Calculated properties

Compound	Symmetry	System	Theory	Remark	Result
Mo2C	No. 60	Co_C center	r²SCAN	not checked against measurements	Co impurity formation energy, referenced to bulk Co and diamond 4.05 eV
interstitial Y impurity in hydrogenated silicon nitride dielectric (amorphous SiN:H, [H] = 20 at.%)	-	charge q = +3, E_F − E_VBM = E_g/2, mean of the per-cell minimum-energy sites	PBEsol on r2SCAN geometries	not checked against measurements; the glass is a bond-switching model	heat of solution relative to bulk Y -0.15 eV; E_sol vs. isolated Y atom -4.77 eV
Zr	No. 194	N_i center, most stable position, N coordination: 6 Zr, N source: N2(g)	PBEsol on rescaled r2SCAN geometries	the same calculation in r2SCAN missed its lab check on heats of solution	dissolution energy neglecting zero-point vibrations -4.05 eV; ZPE-corrected solution energy (ZPE from r2SCAN) -4.03 eV
extra K atom in borophosphosilicate glass at a 3:2:14 ratio of B to P to Si	-	charge q = +1, E_F − E_VBM = E_g/2, mean of the per-cell minimum-energy sites	r²SCAN	not checked against measurements; the glass is a bond-switching model	heat of solution relative to bulk K -2.70 eV; E_sol vs. isolated K atom -3.54 eV